First-principles data

We ran r2SCAN on HfTeH2 (Pmn21) and found that its lowest optical phonon at the zone centre (negative if imaginary) is 46.85 cm⁻¹.

We ran SevenNet-0 (machine-learned potential) on CaY2F8 (C2/m) and found that its bulk modulus is 60 GPa.

When Sr2Ca2Mg2Sb2AsP (Cm) is calculated with PBEsol, the longitudinal speed of sound in a polycrystal is 4.386 km/s, the transverse speed of sound in a polycrystal is 2.586 km/s and the elastic Debye temperature is 281.8 K.

We ran PET-OMAD-S (machine-learned potential) on Ba2LuVO6 (Fm-3m, cubic) and found that its longitudinal speed of sound in a polycrystal is 5.551 km/s, its transverse speed of sound in a polycrystal is 2.858 km/s and its elastic Debye temperature is 399.3 K.

When Ga4P3N (R3m) is calculated with PBEsol, the lowest optical phonon at the zone centre (negative if imaginary) is 63.52 cm⁻¹.

We ran PET-OMat-S (machine-learned potential) on La2Rh2AlSi (P4mm, tetragonal) and found that its volume is 22.1 Å³ per atom.

When TaPt2 (Immm, orthorhombic) (+1.2% shear strain between [100] and [010]) is calculated with PET-MAD-S 1.6 (machine-learned potential), the lowest optical phonon at the zone centre (negative if imaginary) is 101.4 cm⁻¹.

When TiMoGe (Pmmn, orthorhombic) is calculated with PET-OMAD-S (machine-learned potential), the formation energy is -0.49 eV per atom.